Simulation summary

Calculations on cyclo[C(CH2CH3)CH2CH2CH2CH2] adsorbed on Mo(110) with rev-vdW-DF2 yield a shortest bond from adsorbate C to surface Mo of 2.36 Å, a shortest bond from adsorbate H to surface Mo of 1.95 Å, a longest C-C bond length within the adsorbate of 1.55 Å and a C-H bond length within the adsorbate of 1.20 Å.